formula, symmetry, case, measured, functional, formation energy [eV per atom]
CaNb2Se4, #60, -, -, r2SCAN meta-GGA, -1.36
ordered MnCoNiSn0.5Ge0.5, #47, -, -, r2SCAN meta-GGA, -0.26
Ni2V4MoO15, C2/m, -, -, r2SCAN+U+rVV10, -2.03
AgCu2O4, C2/m, -, -, r2SCAN meta-GGA, -0.45
LiLaPd6B, #216, -, -, DFT (PBEsol), -0.61
K3Na3Bi7Te14, R-3, -, -, r2SCAN+rVV10, -0.60
In3Al3SiS8, #93, -, -, r2SCAN+rVV10, -0.94
clinopyroxene magnesium metagermanate, #15, -, MgGeO3 (phase not stated): formation enthalpy -1208.3 kJ/mol (298 K), r2SCAN+rVV10, -2.40
Hf7IO16, #1, ISPIN = 1, -, r2SCAN meta-GGA, -3.25
LiNiSn, #59, -, -, r2SCAN meta-GGA, -0.24
LaPd3Al2, #191, -, -, r2SCAN meta-GGA, -0.90
In2(CO3)3, #155, -, -, r2SCAN meta-GGA, -1.51
CaPbBi2Mn4Al2O16, #1, -, -, r2SCAN+U+rVV10, -2.16
indium(I) tetrafluoroborate, #62, -, -, r2SCAN meta-GGA, -2.72
Sc6B8NF, #156, -, -, r2SCAN meta-GGA, -1.27
Pd2InSe, Fm-3m, -, -, r2SCAN meta-GGA, -0.24